Calculated properties

Task: estimate the DFT-r2SCAN result for Au substituting for Zr in amorphous ZrB2 (average over sites) (remark: not checked against measurements; a learned potential made the glass; some hops end in hardly any well; only 2 sites gave a value; sites were chosen for an easy hop of the host's atom).
Answer: migration barrier into a neighboring Zr vacancy 0.67 eV